DFT results

At the GGA-PBE level, ThOs3Al2 (P6/mmm) shows a formation energy from the elements of -0.28 eV/atom. At the r²SCAN level, SrPd2Al3 (P6/mmm) shows a ρ$_{ph}$(300 K) along the best-conducting direction (r2SCAN) of 14.95 uOhm cm. At the a calculation of effective masses (r2SCAN on HSE06's structure, without spin-orbit coupling) level, CuKSe$_3$Zr (Cmmm) shows a smallest principal effective mass of holes of 0.22 m_0, a VB1–VB2 splitting at the VBM of 0.31 eV, a smallest splitting between the lowest and next conduction bands near the conduction band minimum of 0.23 eV, a minimum VB1–VB2 splitting over states near the VBM of 0.20 eV, an energy separation between the CBM and the opposite-spin conduction band edge of 0.00 eV and a magnitude of the exchange splitting of the valence band edge of 0.00 eV. According to PBEsol with the coupling to phonons, IrMoTi2 (Fm-3m) has an electronic heat capacity coefficient γ$_{el}$ of 14.81 mJ/(mol K²).